Calculated properties

SCAN gives Ti6PdPt [Pm-3] (remark: doubtful: it includes the strain energy of another functional's geometry) an energy of mixing from Ti3Pt and Ti3Pd in the Pm-3n structure of 1.959 meV/atom. HSE06 gives CdSnGeZnO4 [Pm, No. 6] a computed band gap of 1.7 eV.